Computed values

HSE06 ΔSCF on r2SCAN+rVV10 geometries run on hydrogen-passivated Si(111) surface with one H per outermost Si atom, surface Si atom (bonded to 3 Si, and to F of the adsorbate; level with the adsorbate-free surface's top heavy atom; one of 2 alike) beside reacted ClF3 (split into ClF (with no bond to the surface) and 2 × F (on Si)), surface concentration Γ = 0.87 nm⁻² (remark: other products may be lower) finished: core-level Si 2p3/2 binding energy (from the vacuum level of the adsorbate-free surface, calibrated to one measured line) = 105.13 eV, core-level Si 2p3/2 binding-energy shift (relative to the substrate's own line) = 1.07 eV
PBEsol ΔSCF on r2SCAN+rVV10 geometries run on dried amorphous SiO2, with strained, exposed Si and 1.4 free OH per nm², surface Si atom (bonded to 3 O, and to C of the adsorbate; 1.4 Å below the adsorbate-free surface's top heavy atom) beside reacted HfCp2Me2 (split into C11H13Hf (on O) and CH3 (on Si)), coverage 0.69 per nm² (remark: its lab check passed, but had no case like this; one small patch, and a learned potential made the glass; the surface is metastable, as it has a lower form; other products may be lower) finished: core-level Si 2p3/2 binding energy (from the vacuum level of the adsorbate-free surface, calibrated to one measured line) = 108.25 eV, core-level Si 2p3/2 binding-energy shift (relative to the substrate's own line) = -0.32 eV